rev-vdW-DF2//r²SCAN+rVV10 run on F adsorbed on clean Ir(100), coverage 10.2 nm⁻², removal of one surface atom as Ir(g), in-plane supercell area: 1.18 nm2 (remark: not checked against measurements; an upper bound) finished: removal energy (at the easiest site found, with any ligands taken from the surface) = 7.64 eV
HSE06//r²SCAN+rVV10 run on clean InP(110) surface after uptake of 8.2 I atoms/nm², removal of one surface atom as InI3(g), in-plane supercell area: 1.47 nm2 (remark: not checked against measurements; a rebuilt layer, which a real surface needn't reach; an upper bound) finished: removal energy (at the easiest site found, with any ligands taken from the surface) = 0.16 eV
HSE06//r²SCAN+rVV10 run on partially Br-substituted Ge(100)-(2×1):H (one H per dimer atom, 1.6 H nm⁻² exchanged for Br), removal of one surface atom as GeBr2(g), in-plane supercell area: 1.28 nm2 (remark: not checked against measurements; an upper bound) finished: removal energy (at the easiest site found, with any ligands taken from the surface) = 4.40 eV
r²SCAN+rVV10 run on Si₀.₅Ge₀.₅(100) p(2×2) buckled-dimer surface with 19.6 O atoms nm⁻² adsorbed on the initially clean surface, removal of one surface atom as Si(g), in-plane supercell area: 1.23 nm2 (remark: not checked against measurements; a rebuilt layer, which a real surface needn't reach; an upper bound; one random arrangement of the alloy) finished: removal energy (at the easiest site found, with any ligands taken from the surface) = 8.19 eV
HSE06//r²SCAN+rVV10 run on clean GaAs(110) surface after uptake of 5.9 F atoms/nm², removal of one surface atom as AsF3(g), in-plane supercell area: 1.35 nm2 (remark: not checked against measurements; a rebuilt layer, which a real surface needn't reach; an upper bound) finished: removal energy (at the easiest site found, with any ligands taken from the surface) = 3.93 eV
r²SCAN+rVV10 run on HF-loaded (2.2 per nm²) AlN(101̄0) with one NH₂ bound to each top Al and one H bound to each top N, removal of one surface atom as NH3(g), in-plane supercell area: 0.93 nm2 (remark: not checked against measurements; an upper bound) finished: removal energy (at the easiest site found, with any ligands taken from the surface) = 0.51 eV
rev-vdW-DF2//r²SCAN+rVV10 run on initially bare (100) surface of ZrN after replacing 1.2 N per nm² with 2 O each, removal of one surface atom as ZrO2(g), in-plane supercell area: 0.84 nm2 (remark: not checked against measurements; an upper bound) finished: removal energy (at the easiest site found, with any ligands taken from the surface) = 8.73 eV
HSE06//r²SCAN+rVV10 run on initially bare tetragonal SrTiO3(001), SrO-ended, after adsorbing 2.5 HCl per nm², removal of one surface atom as H2O(g), 1.21 nm² cell (remark: not checked against measurements; an upper bound) finished: removal energy (at the easiest site found, with any ligands taken from the surface) = 1.13 eV
RPBE//r²SCAN+rVV10 run on N-covered (7.7 per nm²) rearranged C54-TiSi₂(001), starting from the bare surface, removal of one surface atom as Ti(g), in-plane supercell area: 1.57 nm2 (remark: not checked against measurements; a rebuilt layer, which a real surface needn't reach; an upper bound) finished: removal energy (at the easiest site found, with any ligands taken from the surface) = 6.25 eV
HSE06//r²SCAN+rVV10 run on anatase TiO₂ (001), hydroxylated with 4.7 terminal OH per nm², at a HF coverage of 4.7 per nm², removal of one surface atom as TiF4(g), in-plane supercell area: 1.28 nm2 (remark: not checked against measurements; a rebuilt layer, which a real surface needn't reach; an upper bound) finished: removal energy (at the easiest site found, with any ligands taken from the surface) = 3.29 eV
rev-vdW-DF2//r²SCAN+rVV10 run on m-WO₃(001), initially bare, θ(HBr) = 1.8 nm⁻², removal of one surface atom as H2O(g), in-plane supercell area: 1.08 nm2 (remark: not checked against measurements; an upper bound) finished: removal energy (at the easiest site found, with any ligands taken from the surface) = 1.23 eV
rev-vdW-DF2//r²SCAN+rVV10 run on initially bare cubic TaN(100) with 7.8 N per nm² removed and 3 F put in place of each, removal of one surface atom as Ta(g), in-plane supercell area: 0.77 nm2 (remark: not checked against measurements; a rebuilt layer, which a real surface needn't reach; an upper bound; r2SCAN+rVV10's magnetism here may be an artefact; the slab may be too thin; the starting surface has a lower form) finished: removal energy (at the easiest site found, with any ligands taken from the surface) = 10.58 eV
r²SCAN+rVV10 run on Cl adsorbed on clean Ru(101̄0), coverage 8.7 nm⁻², removal of one surface atom as RuCl4(g), in-plane supercell area: 0.92 nm2 (remark: not checked against measurements; an upper bound; its electronic state is in doubt; r2SCAN+rVV10's magnetism here may be an artefact) finished: removal energy (at the easiest site found, with any ligands taken from the surface) = 9.32 eV
r²SCAN+rVV10 run on Cl adsorbed on clean Pd(100), coverage 19.8 nm⁻², removal of one surface atom as Pd(g), in-plane supercell area: 1.21 nm2 (remark: not checked against measurements; a rebuilt layer, which a real surface needn't reach; an upper bound; its electronic state is in doubt; r2SCAN+rVV10's magnetism here may be an artefact) finished: removal energy (at the easiest site found, with any ligands taken from the surface) = 4.79 eV
HSE06//r²SCAN+rVV10 run on HCl-exposed a-HfO₂ (initially 6.7 OH/nm²), HCl uptake 6.7 nm⁻², removal of one surface atom as HfCl4(g), in-plane supercell area: 1.20 nm2 (remark: not checked against measurements; a rebuilt layer, which a real surface needn't reach; an upper bound; one patch of a glass that a learned potential made) finished: removal energy (at the easiest site found, with any ligands taken from the surface) = 2.73 eV
r²SCAN+rVV10 run on surface formed by adsorbing HBr on bare MgO(100) at an areal density of 8.5 nm⁻², removal of one surface atom as H2O(g), in-plane supercell area: 1.41 nm2 (remark: not checked against measurements; a rebuilt layer, which a real surface needn't reach; an upper bound) finished: removal energy (at the easiest site found, with any ligands taken from the surface) = 2.94 eV
HSE06//r²SCAN+rVV10 run on initially bare rutile-phase SnO₂(110) with O replaced by F (2 F per O) at an areal density of 7.0 O nm⁻², removal of one surface atom as SnF4(g), in-plane supercell area: 1.29 nm2 (remark: not checked against measurements; a rebuilt layer, which a real surface needn't reach; an upper bound; sensitive to the slab's thickness) finished: removal energy (at the easiest site found, with any ligands taken from the surface) = 1.56 eV
RPBE//r²SCAN+rVV10 run on O adsorbed on clean Ta(110), coverage 9.8 nm⁻², removal of one surface atom as Ta(g), in-plane supercell area: 0.92 nm2 (remark: not checked against measurements; an upper bound) finished: removal energy (at the easiest site found, with any ligands taken from the surface) = 7.42 eV
rev-vdW-DF2//r²SCAN+rVV10 run on S adsorbed on clean W(110), coverage 10.6 nm⁻², removal of one surface atom as W(g), in-plane supercell area: 0.85 nm2 (remark: not checked against measurements; an upper bound) finished: removal energy (at the easiest site found, with any ligands taken from the surface) = 9.34 eV
rev-vdW-DF2//r²SCAN+rVV10 run on GaN(0001), with OH on three in four of the top Ga atoms and H2O on the rest, after replacing 8.6 OH per nm² by Cl, removal of one surface atom as GaCl3(g), 1.05 nm² cell (remark: not checked against measurements; a rebuilt layer, which a real surface needn't reach; an upper bound; the polar slab has an unscreened field; the starting surface has a lower form) finished: removal energy (at the easiest site found, with any ligands taken from the surface) = 3.41 eV
HSE06//r²SCAN+rVV10 run on pristine rutile GeO₂(110) after adsorption of 3.7 HBr/nm², removal of one surface atom as GeBr4(g), in-plane supercell area: 1.07 nm2 (remark: not checked against measurements; an upper bound; sensitive to the slab's thickness) finished: removal energy (at the easiest site found, with any ligands taken from the surface) = 3.17 eV
HSE06//r²SCAN+rVV10 run on initially bare Si(111), with adatoms and rest atoms (2×2), after adsorbing 15.6 Cl per nm², removal of one surface atom as SiCl2(g), 1.53 nm² cell (remark: not checked against measurements; a rebuilt layer, which a real surface needn't reach; an upper bound) finished: removal energy (at the easiest site found, with any ligands taken from the surface) = 1.10 eV
HSE06//r²SCAN+rVV10 run on diamond(111), with one H on each top C atom, after replacing 4.6 H per nm² by F, removal of one surface atom as CF4(g), 0.88 nm² cell (remark: not checked against measurements; an upper bound) finished: removal energy (at the easiest site found, with any ligands taken from the surface) = 10.21 eV
r²SCAN+rVV10 run on initially clean wurtzite ZnO(101̄0) surface after adsorption of 3.0 HCl molecules per nm², removal of one surface atom as H2O(g), in-plane supercell area: 1.34 nm2 (remark: not checked against measurements; an upper bound) finished: removal energy (at the easiest site found, with any ligands taken from the surface) = 3.35 eV